First-principles data

Calculations on the etch step *AlCl + HCl(g) → *AlCl-Cl + H (on 1 O) (HCl splitting its H-Cl bond) on chlorinated (0001) surface of α-Al₂O₃ bearing 5.1 terminal chlorine atoms and 5.1 bridging OH groups per square nanometer (lateral cell size: 1.37 nm²) with HSE06-D3(BJ)//r2SCAN+rVV10 (remark: not checked against measurements; a lower path may exist) yield a ΔE‡ relative to the adsorbed reactants of 0.75 eV, an energy of the transition state with respect to the infinitely separated reactants of 0.55 eV, an Ea,rev of 0.59 eV and an effective activation energy Ea,eff (greatest rise from any state to any later state) of 0.75 eV. With HSE06-D3(BJ)//r2SCAN+rVV10, we obtain for the reaction NH2* → NH* + H* (decomposition of an adsorbed fragment; the group's H moves to a surface Si atom that is two bonds from its site, and its N atom bonds to a surface Si atom that is bonded to its site) at the two atoms of one dimer (Si-NH2 and Si-H) on otherwise clean Si(001)-2×1 (2.36 nm² cell) (remark: r2SCAN+rVV10 missed its lab check on barriers; a spin crossing wasn't calculated; its electronic state is in doubt) an activation energy barrier (Ea) of 2.37 eV and an Ea,rev of 1.71 eV. Calculations on the reaction Ga(CH3)3(g) → Ga(CH3)2* + CH3* (dissociative adsorption; Ga(CH3)2 goes to the Bi atom and CH3 to the Ga atom) at two bonded surface atoms (bare Ga and bare Bi) on clean GaAs(110) (1.35 nm² cell) with RPBE//r2SCAN+rVV10 (remark: r2SCAN+rVV10 missed its lab check on barriers; a barrierless path may exist) yield an energy barrier from a local minimum to a saddle point, largest along the path of 0.19 eV, an ETS − E(separated reactants) of 0.62 eV, an Ea,rev of 0.61 eV and a ΔE‡_overall, largest rise from any state to a subsequent one of 0.62 eV. Calculations on the etch step (*O)2SiF2 + HF(g) → (*O)SiF3 + *OH (HF breaking the Si-O back bond; once the site has reacted with 1 HF) on α-cristobalite SiO₂(101) with 4.9 NH₂ per nm² (lateral cell size: 1.63 nm²) with HSE06-D3(BJ)//r2SCAN+rVV10 with a ωB97M-V cluster correction (remark: r2SCAN+rVV10 missed its lab check on barriers; the surface is metastable, as it has a lower form) yield a ΔE‡ relative to the adsorbed reactants of 1.41 eV, an energy of the transition state with respect to the infinitely separated reactants of 0.81 eV and an Ea,rev of 0.92 eV. Calculations on the reaction SiCl3CH3(g) → SiCl2CH3* + Cl* (dissociative adsorption; SiCl2CH3 goes to the C atom and Cl to the Si atom) at two bonded surface atoms (bare Si and bare C) on otherwise hydrogen-terminated 4H-SiC(11-20) surface (computational cell spanning 1.07 nm^2) with rev-vdW-DF2//r2SCAN+rVV10 (remark: r2SCAN+rVV10 missed its lab check on barriers) yield a barrier height ΔE‡ referenced to the adsorbed reactant state of 0.46 eV, a barrier height measured from the separated reactants of -0.20 eV, an Ea,rev of 1.20 eV and an effective activation barrier E_eff (maximum height of any state above any preceding state) of 0.46 eV. With HSE06-D3(BJ)//r2SCAN+rVV10 with a ωB97M-V cluster correction, we obtain for the etch step (*N)2(*NH)Hf(NH2) + HF(g) → (*N)2(*NH)HfF + NH3(g) (HF replacing NH2; Hf in place of the reacting Si atom; the site also has a dative bond to *NH) on (0001) surface of β-Si₃N₄ terminated by NH₂ (6.0 nm⁻²) and NH (6.0 nm⁻²) (lateral cell size: 1.50 nm²) (remark: r2SCAN+rVV10 missed its lab check on barriers; a higher saddle may lie on the way; the saddle covers only a later part of the step; the saddle may be that of another motion) an Ea from the start of the path of 0.27 eV, an energy of the transition state with respect to the infinitely separated reactants of -1.55 eV and an effective barrier (largest energy rise from an earlier to a later state along the pathway, including desorption) of 0.48 eV. With RPBE//r2SCAN+rVV10, we obtain for the etch step (*Ge)GeCl3 + H2O(g) → *GeH + GeCl3(OH)(g) (H2O breaking the last Ge-Ge back bond) on Ge(111) with a single hydrogen atom chemisorbed on each first-layer germanium atom (lateral cell size: 1.25 nm²) (remark: r2SCAN+rVV10 missed its lab check on barriers) a ΔE‡ relative to the adsorbed reactants of 2.04 eV, an energy of the transition state with respect to the infinitely separated reactants of 2.07 eV, an E(TS) − E(adsorbed products) of 1.64 eV and an effective barrier (largest energy rise from an earlier to a later state along the pathway, including desorption) of 2.07 eV. Calculations on the reaction I* + H* → HI(g) (recombinative desorption) at facing atoms of two dimer rows (Ge-I and Sn-H) on otherwise H-terminated Ge(001)-(2×1) (2.56 nm² simulation cell) with r2SCAN+rVV10 (remark: this method missed its lab check on barriers; a spin crossing wasn't calculated; its electronic state is in doubt; no saddle was found) yield an activation energy barrier (Ea) of 2.38 eV and an overall reaction barrier, maximum energy rise from any state to a subsequent state, including product desorption of 2.38 eV. With RPBE//r2SCAN+rVV10, we obtain for the reaction CH3* + H* → CH4(g) (recombinative desorption) at facing atoms of two dimer rows (Si-CH3 and Ge-H) on otherwise H-terminated Si(001)-(2×1) (computational cell spanning 2.36 nm^2) (remark: r2SCAN+rVV10 missed its lab check on barriers) a reaction barrier of 2.62 eV and an E(TS) − E(adsorbed products) of 1.11 eV. With RPBE//r2SCAN+rVV10, we obtain for the reaction O-H* + O-Sn(NMe2)3* → (O)2Sn(NMe2)2* + HNMe2 (later ligand exchange; following O-H* + Sn(NMe2)4 → O-Sn(NMe2)3* + HNMe2; the grafted Sn is bonded to two O of the surface) on m-HfO₂(-111) surface with mixed hydroxylation, 2.3 bridging and 2.3 terminal OH per nm² (1.31 nm² simulation cell) (remark: r2SCAN+rVV10 missed its lab check on barriers) an activation energy barrier (Ea) of 1.14 eV and a reverse activation barrier measured from the adsorbed final state of 0.74 eV. With RPBE//r2SCAN+rVV10, we obtain for the reaction Cl* + H* → HCl(g) (recombinative desorption) at two top atoms that face each other across a trough (In-Cl and N-H) on otherwise bare InN(10-10) (1.61 nm² simulation cell) (remark: r2SCAN+rVV10 missed its lab check on barriers; no saddle was found) an activation energy barrier (Ea) of 2.51 eV. Calculations on the reaction Ti-O + NH3 → Ti-NH2 + H-O of one molecule with one Ti-O bond in TiSi₂O₆ in the amorphous state (one representative bond, d(Ti–O) = 1.93 Å, forming ∠Ti–O–Ti = 92° and 128°, attacked Ti bound to 5 O, leaving O to 3 Ti) with PBE0-D3(BJ) on r2SCAN+rVV10 geometries (remark: barely checked against measurements; a learned potential made the glass; other bonds change too; probably about 0.2 eV too low, to judge by coupled cluster on molecules; the search is unsure in glasses with a metal; includes the molecule's move from another atom, where it may react more easily) yield an activation energy relative to the molecule's lowest-energy state next to the bond of 2.15 eV. Calculations on the etch step *Ga + *AsH2 + HCl(g) → *Ga-Cl + AsH3(g) (HCl turning AsH2 into AsH3; once the site has reacted with 2 HCl) on bare (110) surface of GaAs (lateral cell size: 1.35 nm²) with r2SCAN+rVV10 (remark: not checked against measurements; a lower path may exist) yield a ΔE‡ relative to the adsorbed reactants of 0.74 eV, an energy of the transition state with respect to the infinitely separated reactants of 0.21 eV and an E(TS) − E(adsorbed products) of 0.41 eV. With HSE06-D3(BJ)//r2SCAN+rVV10, we obtain for the reaction Br* + H* → HBr(g) (recombinative desorption) at the two atoms of one dimer (C-Br and C-H) on otherwise H-covered diamond(001)-2×1 (1.01 nm² simulation cell) (remark: r2SCAN+rVV10 missed its lab check on barriers; a higher saddle may lie on the way; a lower path may exist; the products lie above the transition state; the saddle covers only part of the step; the saddle may be that of another motion; the surface rearranged as it relaxed) an activation energy barrier (Ea) of 2.98 eV and an overall reaction barrier, maximum energy rise from any state to a subsequent state, including product desorption of 3.40 eV. With r2SCAN+rVV10, we obtain for the reaction SiH2Cl* → SiH2* + Cl* (decomposition of an adsorbed fragment; the group's Cl moves to a surface Si atom that is three or more bonds from its site, and its Si atom bonds to a surface Si atom that is two bonds from its site) at the two atoms of one dimer (Si-SiH2Cl and Si-Cl) on otherwise clean silicon (001) surface with 2×1 periodicity and a single phosphorus atom immediately below the reaction site (2.36 nm² simulation cell) (remark: this method missed its lab check on barriers; the reference surface relaxed to a lower form) an activation barrier relative to the start of the reaction pathway of 0.22 eV and an Ea,rev of 1.15 eV. Calculations on the reaction H2(g) + CH3* → H* + CH4(g) (exchange with a surface group; the molecule's H atom bonds to the surface group's C atom, and the rest of the molecule stays on the surface) at a surface In atom on otherwise bare InAs(110) (neighbouring As site occupied by H, cell area 1.57 nm²) with r2SCAN+rVV10 (remark: not checked against measurements) yield a forward reaction barrier from the adsorbed state of 1.26 eV, an ETS − E(separated reactants) of 1.17 eV, a reverse activation barrier measured from the adsorbed final state of 1.51 eV and an overall reaction barrier, maximum energy rise from any state to a subsequent state, including product desorption of 1.26 eV.